{"formula": "Cu2 Ga1 In1 O4", "sg": "P-3m1", "xc": "r2SCAN+D3(BJ)", "compression modulus [GPa]": 156}
{"formula": "As2 Ba2 Ca3 O2", "sg": "I4/mmm", "xc": "PET-OMat-S (machine-learned potential)", "compression modulus [GPa]": 43}